Calculated properties

cation–anion codoped Pca2₁ HfO₂ (V on 3.12% of cation sites, N on 1.56% of anion sites) (stress-free boundary conditions, one quasirandom Hf₃₁VO₆₃N simulation cell, whole-cell polarization switching that swaps polar and spacer layers) was studied in HSE06 on r2SCAN+rVV10 geometries (remark: not checked against measurements; may be too low, as this method's own top may lie elsewhere), where its ΔEsw (switching barrier) equals 38.4 meV per formula unit.

A Cl atom (in C3H7Cl2Si; bonded to Si, and to Zr of the surface; Cl-Si 2.25 Å, Cl-surface Zr 2.73 Å) of reacted Si(nPr)Cl3 (split into C3H7Cl2Si (on O and Zr) and Cl (on Zr)) on hydroxylated (1̄11) surface of monoclinic ZrO₂ with 4.5 bridging OH groups per nm² (adsorbed at an areal density of 0.75/nm²) was studied in r2SCAN ΔSCF on r2SCAN+rVV10 geometries (remark: its lab check passed, but had no case like this; other products may be lower), where its Cl 2p3/2 core-level binding energy (CLBE, from the surface's pre-adsorption vacuum level, aligned to one measured peak) equals 203.89 eV.

A Cl atom (bonded to Si; one of 2 alike) of intact adsorbed Si2Cl6 on clean (111) surface of rhodium (adsorbed at an areal density of 1.01/nm²) was studied in r2SCAN on r2SCAN+rVV10 geometries (remark: at best metastable, as a reacted form is lower; a charge-transfer final state, so the main line may lie higher), where its Bader charge of Cl with the core hole (hole charge included) equals -0.07 e and its screening electrons gained by the adsorbate with the core hole (Bader count, which overstates charge transfer) equals 0.81.

Within r2SCAN with semicore states, an O atom (bonded to 1 In and 2 Ga at 1.81 to 2.13 Å) in amorphous InGaZnO₄ cooled from the melt at 270 K/ps (quenched, defect-free, sample ID 1) (remark: such values missed their lab check; a learned potential made the glass) is found to have a ¹⁷O quadrupolar coupling constant C_Q of 5.69 MHz.

Within transition-state theory on rev-vdW-DF2//r2SCAN+rVV10, the reaction Ru(chd)(CO)3 → C9H7O3Ru* + H* (by C-H scission; Ru(chd)(CO)3 = tricarbonyl(1,3-cyclohexadiene)ruthenium) at a full inhibitor layer of butanethiol (bound by BuSH → C4H9S* + ½ H2; 5.7 per nm²), less one molecule per cell, on bare ruthenium(0001) (supercell area 1.57 nm², p_gas = 10 Pa) (remark: not checked against measurements; an unconfirmed saddle; with estimated vibrations) is found to have an Arrhenius activation energy at 250 °C, relative to the adsorbed state of 1.31 eV, a common logarithm of the forward reaction rate coefficient (per second, from the adsorbed state) at 250 °C of -2.4 and a decadic logarithm of the reaction probability per incident molecule at 250 °C of -17.7.

the reaction WF₃Cl₂(g) + e⁻ → WF₃Cl⁺(g) + Cl⁻(g) + e⁻ was studied in PBE0-D3(BJ)//ωB97X-D3(BJ) (remark: not checked against measurements), where its thermochemical threshold at 0 K equals 8.38 eV.

Within rev-vdW-DF2, MoOCl₄ on a tetragonal MoSi₂(110) surface terminated by both Mo and Si atoms (remark: this method missed its lab check on binding energies) is found to have a harmonic Gibbs free energy of adsorption at 10 Pa and 200 °C of -3.56 eV, a harmonic Gibbs free energy of adsorption at 10 Pa and 300 °C of -3.28 eV and a harmonic Gibbs free energy of adsorption at 10 Pa and 400 °C of -3.01 eV.

Within r2SCAN+rVV10, an m-HfO₂ (001) slab in vacuum (P21/c, 4 cation layers) (double-sided H₂O adsorption, 2 per side per 26 Å² cell) (remark: not checked against measurements) is found to have an in-plane surface stress τ in the direction of the 5.09 Å cell vector (positive in tension) of 0.16 N/m, a surface stress perpendicular to the 5.09 Å cell edge (tensile positive) of 1.43 N/m and an unsigned shear surface stress along the cell's 5.09 Å side of 0.61 N/m.

Within r2SCAN+rVV10, Ru(EtCp)2 adsorbed on β-Si3N4(0001) with 6.0 OH and 6.0 NH per nm² (intact molecule, surface coverage 0.67 nm^-2) (remark: the surface is metastable, as it has a lower form) is found to have a minimum non-bonding separation of adsorbate Ru from surface H of 2.56 Å and a largest change in Ru-C bond length on adsorption of 0.019 Å.

Na adsorbed on free-standing monolayer 1T-SnS₂ was studied in dielectric-dependent range-separated hybrid r2SCAN, where its favoured charge state q for EF in the middle of the gap equals 1 e, its highest accessible stable charge state q equals 1 e and its minimum stable charge state equals -1 e.

SiHF* dissociation into SiH* and F* on the Si-terminated C49-TiSi₂(021) surface (a < c < b) was studied in harmonic transition-state theory on optB88-vdW//rev-vdW-DF2 (remark: the same calculation in rev-vdW-DF2 missed its lab check on barriers), where its log10(kf/s⁻¹) at 200 °C equals 6.5, its log10(kf/s⁻¹) at 300 °C equals 7.6, its log10(kf/s⁻¹) at 400 °C equals 8.3 and its log10 of the reverse rate coefficient in s⁻¹ per surface site at 300 °C, for unit coverages of the reacting species equals 5.9.

A pair made of substitutional Al and substitutional In in Si (charge -1, spin 1/2, about C3v symmetry, nucleus: Si with 4 Si at 2.35 to 2.36 Å, 7.92 Å from the atom with the most spin, mean of 3 alike) was studied in HSE06 hybrid DFT (remark: the isotropic part lacks core polarization), where its isotropic part of the ²⁹Si hyperfine tensor equals -10.2 MHz and its ²⁹Si anisotropic HFCC A_aniso (A∥ = A_iso + 2A_aniso) equals -1.65 MHz.

wurtzite GaN with Sc on 45.8% of the cation sites (stress-free, one quasi-random Ga26Sc22N48 cell, single domain) was studied in DFT-LDA (remark: the same calculation in r2SCAN+rVV10 missed its lab check), where its piezoelectric tensor component d33 equals 31.7 pm/V, its piezoelectric tensor component d31 equals -11.5 pm/V, its piezoelectric tensor component d15 equals -3.2 pm/V and its d33,f piezo coefficient of a clamped thin film (c-axis direction) equals 13.84 pm/V.

Within r2SCAN-D4//PBE0-D3(BJ), the gas-phase reaction GaMe2Cl + HF → GaMeFCl + CH4 (remark: not checked against measurements; the barrier from the reactants' complex may be much higher) is found to have a ΔH‡ (298 K), one step, relative to separated reactants of 16.3 kJ mol⁻¹.

The reaction AlMe3 → AlC2H6* + CH3* (AlMe3 = trimethylaluminium) on amorphous SiO₂ with 4.1×10¹⁴ OH/cm² (cell footprint 1.45 nm²) was studied in r2SCAN+rVV10 (remark: one patch of a glass that a learned potential made; the slab has a lower form), where its d_C-Si (new bond, product state) equals 1.82 Å.

Hf vacancy in HfAl (Cmcm) was studied in GGA-PBEsol (remark: the same calculation in r2SCAN missed its lab check on diffusion in compounds; a lower path may exist), where its migration barrier along b equals 1.98 eV and its b-axis diffusion activation energy, E_f + Em, stoichiometric crystal at 300 °C equals 4.85 eV.

Cu replacing In in InP (lowest-energy configuration for each charge state) was studied in r2SCAN meta-GGA, where its relaxation volume in charge state 0 equals -18.5 Å³, its biaxial strain coefficient of the formation energy, (001) plane, tensile strain positive, charge state q = 0 equals 72 meV/%, its strain sensitivity of the defect formation energy under [110] uniaxial tensile stress, signed minimum over orientations (q = 0) equals 30 meV/% and its maximum ∂E_form/∂ε over orientations, uniaxial tension along [110] with lateral relaxation, charge state 0 equals 41 meV/%.

Within one-shot HSE06 on r2SCAN+rVV10 orbitals and geometries, a free-standing Hf₀.₅Zr₀.₅O₂ slab (parent phase: polar orthorhombic Pca21, orientation: (011), cation layers: 8) (c-axis polarization, plane-by-plane Hf/Zr alternation, 1 extra Cl⁻ on the + surface and as many extra H⁺ on the − surface per 37 Å² cell) (remark: this method missed its lab check; sensitive to the arrangement of H; the k-mesh can miss a band edge) is found to have an ionisation energy I from bulk Ev at the surface with positive bound charge of 9.55 eV and an ionisation potential from the bulk valence band maximum at the negatively polarised face of 6.90 eV.

Within ωB97M-V//ωB97X-D3(BJ), gaseous CH3CH2CHCH2CH3 (remark: not checked against measurements) is found to have an IP_ad of 7.00 eV.

Within optB88-vdW//rev-vdW-DF2, CHC adlayer on the Mo(111) surface (1.2 nm² of surface per periodic cell) (remark: lies above a mixture of thinner and denser layers in rev-vdW-DF2) is found to have an adsorbate formation energy averaged over the layer, 11.6 nm⁻², with chemical potentials set by CH₄(g) and H₂(g) of 2.69 eV.

the aqueous cleavage of the B-N bond of B(NH2)(OH)-NHB(NH2)2 (a cluster model of boron nitride) by HF2⁻ (1 M etchant, 3 more waters treated explicitly, associative channel) was studied in LC-ωPBE-D3(BJ)/SMD//B3LYP-D4 (remark: this method missed its lab check; in ωB97M-V/SMD it lies below a neighboring minimum, so is no barrier from that side), where its free energy of the H-transfer transition state TS3 relative to the isolated reactants at 25 °C equals 34.9 kJ mol⁻¹.

Within DD-RSH-CAM, C replacing S in wurtzite CdS (P6₃mc) is found to have an emission FWHM at 300 K for hole capture in charge state -1 of 0.42 eV.

Within TASK, near-interfacial V_O defect with one F atom added, a-SiO₂ on a-InGaZnO₄, model #2 (1.7 angstroms inside the SiO₂ (amorphous) from interface 1) (remark: one site in one model; a nearby site is lower; a lower state of another sort isn't counted; includes a wider rearrangement of the stack; the same calculation in HSE06 missed its lab check) is found to have a (+1/-1) charge transition level above the VBM of amorphous InGaZnO₄ of 2.06 eV.

one extra H2O molecule (intact or dissociated into two OH groups) in amorphous In-Ga-Zn-O (In:Ga:Zn = 4:1:1) (at a site beside a void where it rests at charge 0 as two hydroxyls, with O bonded to In at 2.25 Å, In at 2.28 Å, In at 2.46 Å, and O bonded to In at 2.30 Å, In at 2.36 Å, In at 2.43 Å, In at 2.55 Å) was studied in DD-PBE0 (remark: a learned potential made the glass; not checked against measurements, and a related check on crystals missed; one site in one model), where its energy of two hydroxyls relative to the intact molecule equals -1.12 eV.

Within ωB97M-V//ωB97X-D3(BJ), the gas-phase dissociation BCl2(NMe2) → BCl(NMe2) + Cl (remark: not checked against measurements) is found to have a D_0 of 5.25 eV.

Within r2SCAN ΔSCF, a Ga atom (neighbours O at 1.80, 1.83, 1.85 and 1.86 Å; nearest metal Ga at 2.97 Å) in amorphous mixed oxide of indium, gallium and zinc in the atomic proportions 4:2:3 (quenched, defect-free, sample ID 5) (remark: not checked against measurements; a learned potential made the glass) is found to have a ΔBE(Ga 2p) relative to the Ga mean in the defect-free film of -0.59 eV.

AlHI₂* → AlHI* + I* on the Al-terminated Al₃Ti(110) surface was studied in optB88-vdW//rev-vdW-DF2 (remark: the same calculation in rev-vdW-DF2 missed its lab check), where its activation energy from the adsorbed reactant equals 0.24 eV and its transition-state energy referenced to the vapor-phase reactant equals -2.03 eV.

gaseous Bi2I6 in the saturated vapor over solid BiI3 (layered crystal, R3̄, 2 formula units in the primitive cell) was studied in PBE0-D4//rev-vdW-DF2 (remark: the same calculation in rev-vdW-DF2 missed its lab check on differences between like compounds; melting and decomposition are ignored), where its mole fraction in the saturated vapor at a total pressure of 1 Torr equals 1.2e-05.

the cleavage of the Si–H bond in SiH₃-H by aqueous HF (1 M etchant, 3 more waters treated explicitly, associative channel) was studied in PBE0-D3(BJ)/SMD//B3LYP-D4 (remark: this method missed its lab check), where its Gibbs free energy of association of the separated reactants into the reactant complex at 25 °C equals 24.2 kJ mol⁻¹, its ΔG(separated reactants → intermediate adduct) at 25 °C equals 81.3 kJ mol⁻¹ and its Gibbs free energy of the product complex relative to the separated reactants at 25 °C equals -34.6 kJ mol⁻¹.

Within optB88-vdW//rev-vdW-DF2, the reaction Sc(MeCp)2* → Sc(cyclo[C(CH2)CHCHCHCH])(MeCp)* + H* on Al/Sc-terminated Al3Sc(111) (remark: the same calculation in rev-vdW-DF2 missed its lab check) is found to have an activation energy from the adsorbed reactant of 1.23 eV.

tetragonal PbTiO₃ with Sn replacing Ti at the 180° domain wall on (100) (a and b locked to those of SrTiO₃, defect with q = 0 at (0.5, 0.5, 0.5) (non-polar parent cell, fractional), A_wall = 65 Å² per defect) was studied in r2SCAN+rVV10, where its smallest Sn bond length, most stable domain-wall configuration equals 2.01 Å, its QTAIM (Bader) net charge of Sn at its lowest-energy position at the domain wall equals 2.60 e, its minimum Sn bond length in the lower-energy domain equals 2.00 Å and its Bader charge of Sn in its preferred domain equals 2.59 e.

Within B2GP-PLYP-D3(BJ)//ωB97X-D3(BJ), the gas-phase ion-pair formation e⁻ + TiCl3(NHMe) → TiCl3⁻ + NHMe⁺ (rearranged) + e⁻ (remark: not checked against measurements) is found to have a thermochemical threshold at 0 K of 7.42 eV.